Calculated properties

We ran HSE06@PBE on the (110) surface of CsRbCl2 in P4/mmm (10.1 Å film) and found that its CBM depth below vacuum is 0.95 eV.
We ran rev-vdW-DF2 on Te8I in P1 (close pair) and found that its closest separation of the I atom pair is 3.620 Å.